compound & case & method & remark & mean Born effective charge Z*aa of F [e] & mean Born charge of fluorine in the b direction [e] & site-averaged BEC of F along c [e] \\
\hline
rutile-type TiO2 with 4 substitutional F on the O sublattice and 1 vacancy on the Ti sublattice per 16-formula-unit cell & lowest in energy of the arrangements tried, relaxed to σij = 0, P1 space group, indexed on the ideal rutile cell with a ≤ b & PBEsol on r²SCAN+rVV10 geometries & not checked against measurements & -1.73 & -1.69 & -1.72 \\
perovskite cell of 4 SrTiO3 units with co-substitution of 1 Ti by Al and 1 O by F & most stable configuration found, fully relaxed, P4 symmetry, pseudocubic a ≤ b ≤ c & PBEsol on r²SCAN+rVV10 geometries & not checked against measurements & -1.38 & -1.38 & -2.12 \\